{"formula": "Rb₅H₃Cl₂(010)", "sg": "C2/m", "case": "6.5 Å film", "xc": "DFT-HSE06", "remark": "doubtful: the cells may differ in a second way, such as a distortion that only some of them made, so their differences needn't come from the stated change", "calculated minimum direct band gap [eV]": 3.414}
{"formula": "Sn3O4", "sg": "Pbam", "case": "(100) surface, 18.2 Å film", "xc": "DFT-r2SCAN", "calculated minimum direct band gap [eV]": 1.148}
{"formula": "Cs2LiSb", "sg": "Cmcm", "xc": "HISS", "calculated minimum direct band gap [eV]": 1.661}
{"formula": "SrAl₂Ge₂O₈", "sg": "P3̄", "xc": "DFT-HSE06", "calculated minimum direct band gap [eV]": 5.861}
{"formula": "KTlCu₂Cl₄(010)", "sg": "I222", "case": "18.4 Å film", "xc": "SCAN+rVV10", "calculated minimum direct band gap [eV]": 2.809}
{"formula": "TlNbOBr₄", "sg": "C2", "case": "2D form, 1 layer", "xc": "DFT-HSE06", "calculated minimum direct band gap [eV]": 2.368}
{"formula": "MgIn₈(001)", "sg": "I4/mmm", "case": "7.3 Å film", "xc": "DFT-HSE06", "remark": "doubtful", "calculated minimum direct band gap [eV]": 0.464}
{"formula": "HCoO₂", "sg": "R3̄m", "xc": "DFT-PBEsol", "calculated minimum direct band gap [eV]": 0.928}
{"formula": "InGaAl₃Sb₅(112̄0)", "sg": "R3m", "case": "4.4 Å film", "xc": "DFT-PBEsol", "calculated minimum direct band gap [eV]": 1.411}
{"formula": "AgAs₂", "sg": "P2₁/c", "xc": "DFT-PBEsol", "calculated minimum direct band gap [eV]": 0.558}
{"formula": "ordered Cs₀.₂Rb₀.₈F(100)", "sg": "C2/m", "case": "11.6 Å film", "xc": "DFT-HSE06", "calculated minimum direct band gap [eV]": 5.521}
{"formula": "BeZn₄S₅(100)", "sg": "I4̄m2", "case": "5.6 Å film", "xc": "DFT-HSE06", "calculated minimum direct band gap [eV]": 3.683}